Crystal  Case  Theory  Remark  Core-level Si 2p3/2 binding energy (from the vacuum level of the adsorbate-free surface, calibrated to one measured line) [eV]  Core-level Si 2p3/2 binding-energy shift (relative to the substrate's own line) [eV]  Initial-state part of the Si 2p3/2 shift (relative to the substrate's own line) [eV]  Final-state (screening) part of the Si 2p3/2 shift (relative to the substrate's own line) [eV]
amorphous SiO₂ with a surface OH density of 4.1 nm⁻²  Si atom (in a molecule with no bond to the surface; bonded to F and 3 C) of intact adsorbed SiMe3F, coverage 0.69 per nm²  r²SCAN ΔSCF on r²SCAN+rVV10 geometries  its lab check passed, but had no case like this; one small patch, and a learned potential made the glass; the surface is metastable, as it has a lower form  106.59  -2.27  -2.17  -0.10